First-principles data

free-standing α-Ga2O3 in the corundum structure (R-3c, (01-12) slab, thickness = 8 cation layers), indexed on a 5.0 × 5.0 × 13.4 Å cell, with 1 H2O taken up on each face per 27 Å² cell
functional: r²SCAN+rVV10
remark: not checked against measurements
energy relative to the bulk β (C2/m) phase and free H2O at 0 K: 172.2 meV per cation
energy of the crystal that it was cut from relative to the bulk β (C2/m) phase: -1.3 meV per cation